{"formula": "elemental iron", "case": "thin (111)-oriented layer, roughly 8 Å in thickness, outermost Fe sites occupied by Ni", "xc": "GGA-PBE", "net moment [μB/atom]": 2.2}
{"formula": "dhcp Co", "sg": "P63/mmc", "experiment": "Co (close-packed cubic, Fm-3m): saturation moment per atom = 1.7 μB", "xc": "GGA-PBEsol", "net moment [μB/atom]": 1.6}
{"formula": "NiAs-type chromium(II) telluride", "sg": "P6₃/mmc", "experiment": "saturation moment per atom = 1.23 μB (B8_1 (NiAs type), given as 2S)", "xc": "GGA-PBEsol", "net moment [μB/atom]": 1.8}
{"formula": "full-Heusler AlMn₂V", "experiment": "saturation moment per atom = 0.455 μB (L2_1)", "xc": "GGA-PBE", "remark": "doubtful", "net moment [μB/atom]": 0.5}
{"formula": "CoIr(001) surface", "sg": "C2/m", "case": "film thickness 12.9 Å", "xc": "RPBE", "net moment [μB/atom]": 0.8}
{"formula": "cobalt metastannate", "sg": "R3̄", "xc": "rev-vdW-DF2", "net moment [μB/atom]": 0.6}
{"formula": "KMnFeAs2", "sg": "Cmme", "case": "(110) surface, 7.3 Å film", "xc": "GGA-PBEsol", "net moment [μB/atom]": 0.7}
{"formula": "VRuO₃", "sg": "R3c", "xc": "DFT-LDA", "net moment [μB/atom]": 0.2}
{"formula": "FeRuBr₆", "sg": "R3", "case": "two-dimensional crystal, 1L", "xc": "rev-vdW-DF2", "remark": "doubtful", "net moment [μB/atom]": 0.5}
{"formula": "PdCo₃(100) surface", "sg": "Imm2", "case": "film thickness 5.1 Å", "xc": "GGA-PBE", "net moment [μB/atom]": 1.5}
{"formula": "FeNi", "sg": "P6̄m2", "experiment": "Fe0.5Ni0.5 (alloy, Fm-3m): saturation moment per atom = 1.56 μB (single crystal, 300 K, disordered, volume magnetization)", "xc": "r2SCAN meta-GGA", "net moment [μB/atom]": 1.7}
{"formula": "Fe5Ni2", "sg": "C2/m", "case": "(100) surface, 4.1 Å film", "xc": "GGA-PBEsol", "net moment [μB/atom]": 2.1}
{"formula": "Heusler Co₂MnSb(110) surface", "sg": "Fm3̄m", "case": "film thickness 8.4 Å", "xc": "r²SCAN+rVV10", "net moment [μB/atom]": 1.5}
{"formula": "FeCo", "case": "thin (110)-oriented layer, roughly 12 Å in thickness, outermost Fe sites occupied by Ru", "xc": "GGA-PBE", "net moment [μB/atom]": 2.1}
{"formula": "Sr2MnO4", "case": "(001) film, about 12 Å thick, with Ca for the outermost Sr", "xc": "GGA-PBE", "net moment [μB/atom]": 0.4}
{"formula": "Ni3Ga", "sg": "Pm-3m", "case": "(111) surface, 4.1 Å film", "xc": "WC", "net moment [μB/atom]": 0.3}